BaAuGa [P63/mmc], (0001) surface / DFT (LDA) / surface energy 0.75 J/m2
alpha-Si3N4 [P31c], (11-20) surface / DFT (r2SCAN) (remark: may be polar) / surface energy 2.71 J/m2; vs experiment: Si3N4 (phase not stated): mean surface energy 1.8 J/m² (clean powder)
Ta8Rh [R-3], (01-12) surface / DFT (r2SCAN) / surface energy 2.88 J/m2
Ca3C3Cl2 [Cmcm], (130) surface / DFT (r2SCAN) / surface energy 0.57 J/m2
SrAg2Sn2 [I4/mmm], (112) surface / r2SCAN+rVV10 / surface energy 0.84 J/m2
Ge2TeS [P21/m], (100) surface / DFT (r2SCAN) / surface energy 0.04 J/m2
LaCuSe2 [P21/c], (001) surface / DFT (r2SCAN) / surface energy 0.52 J/m2
MgZrO3 [R3c], (01-12) surface / r2SCAN+rVV10 (remark: may be polar) / surface energy 2.09 J/m2
MgAl2Se4 [I-4], (211) surface / r2SCAN+rVV10 / surface energy 0.75 J/m2
Na2MgBr4 [Pbam], (111) surface / r2SCAN+rVV10 / surface energy 0.28 J/m2
Pd4Se [P-421c], (101) surface / r2SCAN+rVV10 / surface energy 1.52 J/m2
C2H4O2SeS [Pc], (012) surface / r2SCAN+rVV10 / surface energy 0.22 J/m2